Computed values

CmPd3(111) surface in Pm-3m, t_film = 9.4 Å; DFT (r2SCAN) (remark: not the ground state); density of states N(E) averaged over approximately EF ± 0.2 eV: 0.324 states/eV per atom; spin polarisation near the Fermi level: 22.27 %; maximum local spin moment: 6.588 μB